Q: What does r²SCAN on HSE06 geometries give for the Mn-Cd pair (Mn_Ga–Cd_Ga) in alpha-GaN (charge 0, spin 3/2, about Cs symmetry, nucleus: Ga with 4 N at 1.89 to 2.01 Å, 3.24 Å from the atom with the most spin, mean of 2 alike)?
A: The e²qQ/h for ⁶⁹Ga is 16.6 MHz and the atomic spin population (Voronoi partitioning) is 0.011 electrons.